Crystal, Symmetry, System, Functional, Remark, Result
tetragonal Mg2TiSn, "P4/mmm, #123", -, rSCAN, -, density of states within about 0.2 eV of the Fermi level 0.557 states/eV per atom; mean Fermi velocity 3.984 10⁵ m/s
rhombohedral AgAl4, "R-3m, #166", uniaxially strained by +2% along [11-20], HSEsol, -, "density of states within about 0.2 eV of the Fermi level 0.271 states/eV per atom; energy relative to the unstrained cell 3.553 meV/atom; uniaxial stress, positive in tension 3.213 GPa"
trigonal Ti3STe5, "P3m1, #156", with the lattice vectors of Hf3STe5, HSE06, -, density of states within about 0.2 eV of the Fermi level 0.235 states/eV per atom
rhombohedral BaAu2Ga, "R-3m, #166", with the lattice vectors of BaCu2Ga, SCAN, -, density of states within about 0.2 eV of the Fermi level 0.405 states/eV per atom; mean Fermi velocity 7.863 10⁵ m/s
hexagonal La3Al4Ge2, "P-62m, #189", -, HSE06, -, density of states within about 0.2 eV of the Fermi level 0.264 states/eV per atom
tetragonal ScZrP, "P4/nmm, #129", with the lattice vectors of ScTiP, PBEsol, -, "density of states within about 0.2 eV of the Fermi level 0.722 states/eV per atom; Drude plasma energy (mean over directions) 3.660 eV; Drude plasma energy (in the basal plane) 3.890 eV; Drude plasma energy (along c) 3.152 eV; resistivity times mean free path, ρλ (mean over directions) 13.68 10⁻¹⁶ Ω m²; resistivity times mean free path, ρλ (in the basal plane) 12.24 10⁻¹⁶ Ω m²"
orthorhombic TaMo2, "Cmcm, #63", -, HSE06, -, density of states within about 0.2 eV of the Fermi level 0.350 states/eV per atom
tetragonal TaHfW3, "I4mm, #107", -, r²SCAN+rVV10, -, density of states within about 0.2 eV of the Fermi level 0.829 states/eV per atom
trigonal AuPbAs, "P3m1, #156", with the lattice vectors of AuSnAs, HSE06, -, density of states within about 0.2 eV of the Fermi level 0.388 states/eV per atom; mean Fermi velocity 11.13 10⁵ m/s
rhombohedral Ca2Rh3As, "R-3m, #166", -, PBEsol, -, density of states within about 0.2 eV of the Fermi level 0.526 states/eV per atom
CrIrTe, Cmcm, +3.6% shear strain between [010] and [001], MS-PBEl, -, density of states within about 0.2 eV of the Fermi level 0.354 states/eV per atom
hexagonal Mg3Y3Zn2Al, "P-62m, #189", -, AM05, doubtful: it relaxed to a cell whose proportions differ from the given one's by over 8%, density of states within about 0.2 eV of the Fermi level 0.750 states/eV per atom
HfPdCuGa2, I-4m2, on the lattice of HfPdCuSi2, r2SCAN, -, density of states within about 0.2 eV of the Fermi level 0.582 states/eV per atom
trigonal SrLaZn3In, "P3m1, #156", -, vdW-DF2, -, density of states within about 0.2 eV of the Fermi level 0.840 states/eV per atom
orthorhombic CoPdNi4, "Cmmm, #65", "ε_biax = +2.25% in the (001) plane, all other strains zero", PBEsol, -, "density of states within about 0.2 eV of the Fermi level 1.453 states/eV per atom; spin polarisation near the Fermi level -79.54 %; largest spin moment on one atom 1.906 μB; energy relative to the unstrained cell 16.12 meV/atom; mean in-plane stress, positive in tension 9.613 GPa"
LaCoAl5, P4/mmm, -, PBEsol, -, density of states within about 0.2 eV of the Fermi level 0.278 states/eV per atom
tetragonal Hf2Ge, "I4/mcm, #140", -, LDA, -, density of states within about 0.2 eV of the Fermi level 0.402 states/eV per atom
orthorhombic LaYMn2Ru2P4, "C222, #21", -, r2SCAN, -, density of states within about 0.2 eV of the Fermi level 0.493 states/eV per atom
trigonal ordered Ti1.5Hf0.5AlC, "P3m1, #156", -, OFR2, -, density of states within about 0.2 eV of the Fermi level 0.339 states/eV per atom
tetragonal CoO, "P4_2/mmc, #131", with the lattice vectors of CrO, PBEsol, -, density of states within about 0.2 eV of the Fermi level 1.459 states/eV per atom; mean Fermi velocity 0.919 10⁵ m/s; spin polarisation near the Fermi level -84.63 %
trigonal HfTi2SSe5, "P3m1, #156", -, mBEEF, -, density of states within about 0.2 eV of the Fermi level 0.116 states/eV per atom
tetragonal V4CoZn, "P4/mmm, #123", -, HSE06, -, density of states within about 0.2 eV of the Fermi level 0.790 states/eV per atom
tetragonal CaPd3B, "P4mm, #99", +4.5% [001]/[110] shear strain, r2SCAN, -, density of states within about 0.2 eV of the Fermi level 0.345 states/eV per atom; energy relative to the unstrained cell 1.305 meV/atom; shear stress 0.583 GPa
trigonal ZrNb3C2P2, "P3m1, #156", -, r2SCAN, -, density of states within about 0.2 eV of the Fermi level 0.244 states/eV per atom